{"formula": "Cu₂AgSn", "sg": "Fm3̄m", "xc": "r²SCAN", "bulk modulus [GPa]": 111}
{"formula": "cubic boron arsenide", "sg": "F4̄3m", "xc": "r²SCAN", "bulk modulus [GPa]": 141, "experiment": "bulk modulus = 142 GPa (cubic, single crystal)"}
{"formula": "titanium monotelluride (TiTe)", "sg": "P4/nmm", "xc": "r²SCAN+rVV10", "bulk modulus [GPa]": 50}
{"formula": "Nb₅Au₄Si₄", "sg": "I4/m", "xc": "r²SCAN", "bulk modulus [GPa]": 180}
{"formula": "BaHfV2O8", "sg": "P-3m1", "xc": "r²SCAN", "bulk modulus [GPa]": 71}
{"formula": "Y3IrSn3", "sg": "C2/m", "xc": "r²SCAN", "bulk modulus [GPa]": 85}
{"formula": "Sc5HfIn6", "sg": "Immm", "xc": "r²SCAN", "bulk modulus [GPa]": 77}
{"formula": "Sr₇Mn₄O₁₃", "sg": "P2₁/c", "xc": "r²SCAN+U", "bulk modulus [GPa]": 91}
{"formula": "MgTaF₆", "sg": "P1̄", "xc": "r²SCAN", "bulk modulus [GPa]": 17}
{"formula": "C₄H₁₈Cl₆Hg₃N₂O₂S₂", "sg": "P1̄", "xc": "r²SCAN+rVV10", "bulk modulus [GPa]": 25}
{"formula": "TbIr2Si2", "sg": "I4/mmm", "xc": "r²SCAN", "bulk modulus [GPa]": 189}
{"formula": "lithium tantalate (LiTaO₃)", "sg": "P2₁3", "xc": "r²SCAN", "bulk modulus [GPa]": 129, "experiment": "LiTaO3 (R3c): bulk modulus = 125.9 GPa (single crystal, 298 K, constant E, Reuss value from measured single-crystal elastic constants)"}
{"formula": "Cu₂TeBr₆", "sg": "R3̄", "xc": "r²SCAN+rVV10", "bulk modulus [GPa]": 20}
{"formula": "Sr₂InAl₇", "sg": "P4̄m2", "xc": "r²SCAN", "bulk modulus [GPa]": 56}
{"formula": "Sc₅Se₄S", "sg": "Immm", "xc": "r²SCAN", "bulk modulus [GPa]": 91}
{"formula": "EuAuSb", "sg": "P63/mmc", "xc": "r²SCAN+rVV10", "bulk modulus [GPa]": 60}